2H delafossite AgCoO2 was studied in r²SCAN+U (remark: without LO-TO splitting), where its maximum zone-center phonon frequency (no LO-TO splitting) equals 689 cm⁻¹.
PtIn (C2/m) was studied in r2SCAN, where its phonon cutoff frequency equals 214 cm⁻¹, its average phonon frequency equals 110 cm⁻¹, its Debye temperature θD from the average phonon frequency equals 210 K, its maximum phonon gap equals 13 cm⁻¹, its zero-point energy equals 20.4 meV atom⁻¹ and its specific heat at constant volume at 298 K equals 0.157 J g⁻¹ K⁻¹.
Within r2SCAN, SrPd (Cmcm) is found to have a resistivity ρ at 300 K of 27 μΩ cm.
Within r²SCAN+rVV10, KCuUSe3 (Cmcm) is found to have a Cu–Se nearest-neighbor distance of 2.42 angstrom, a U–Se nearest-neighbor distance of 2.83 angstrom and a K–Se nearest-neighbor distance of 3.28 angstrom.
Cs2CdCr4O14·2H2O (P-1) was studied in r2SCAN, where its static εr equals 6.
Within r²SCAN + spin-orbit coupling, holes in LiNbO3-type MgTiO3 (R3c) is found to have a Seebeck coefficient S at T = 300 K and doping concentration 1e+18 cm⁻³ of 691 μV K⁻¹, a Seebeck coefficient S at T = 300 K and doping concentration 1e+19 cm⁻³ of 493 μV K⁻¹, a Seebeck coefficient S at T = 300 K and doping concentration 1e+20 cm⁻³ of 298 μV K⁻¹ and a Seebeck coefficient S at T = 300 K and doping concentration 1e+21 cm⁻³ of 128 μV K⁻¹.
Within HSE06, the Te 3d5/2 core level of Pb3SnTe4 (Pm-3m) is found to have an EB referred to the valence-band maximum (VBM) of 569.54 eV.
Holes in delta-Al(OH)3 was studied in r²SCAN + spin-orbit coupling (remark: The holes are so heavy that they may hop rather than move in bands, which the calculation assumes), where its Seebeck coefficient S at T = 300 K and doping concentration 1e+18 cm⁻³ equals 824 μV K⁻¹, its Seebeck coefficient S at T = 300 K and doping concentration 1e+19 cm⁻³ equals 625 μV K⁻¹, its Seebeck coefficient S at T = 300 K and doping concentration 1e+20 cm⁻³ equals 428 μV K⁻¹ and its Seebeck coefficient S at T = 300 K and doping concentration 1e+21 cm⁻³ equals 233 μV K⁻¹.
The Rh 3d5/2 core level of bowieite (Rh2S3) was studied in HSE06, where its EB referred to the valence-band maximum (VBM) equals 306.24 eV.
Ga2SiTe (I-42d) was studied in r²SCAN + spin-orbit coupling (remark: The undoped crystal's own electrons and holes change the coefficient by 10 μV/K or more up to 10¹⁸ per cm³ at 900 K, and the second set's often at heavier doping and lower temperature too. Those values hang on the gap, and on giving electrons and holes the same relaxation time. r2SCAN usually makes a gap too narrow. HSE06 gives these bands a gap of 1.28 eV), where its intrinsic Saa(600 K) equals -180 μV K⁻¹, its intrinsic Saa(900 K) equals -150 μV K⁻¹, its thermoelectric power of the undoped crystal parallel to the c axis at 600 K equals 36 μV K⁻¹ and its thermoelectric power of the undoped crystal parallel to the c axis at 900 K equals -29 μV K⁻¹.
Within r²SCAN+rVV10 and r²SCAN, BaSnS2 (Pm) is found to have a stiffness coefficient c44 of 30.3 GPa, a stiffness coefficient c55 of 17.0 GPa, a stiffness coefficient c66 of 38.2 GPa, a stiffness coefficient c15 of -9.1 GPa, a stiffness coefficient c25 of -0.4 GPa and a stiffness coefficient c35 of -3.7 GPa.
Within r2SCAN, Li8SnO6 (R-3) (at 300 K) is found to have a wavenumber below which modes carry 50% of the heat in a polycrystal with 100 nm grains of 93 cm⁻¹ and a wavenumber below which modes carry 90% of the heat in a polycrystal with 100 nm grains of 294 cm⁻¹.